PBEsol+SOC run on IrNiCu (P3m1) finished: theoretical electronic band gap = 0.0 eV
TASK run on AlVO4 (Cmcm) finished: theoretical electronic band gap = 3.9 eV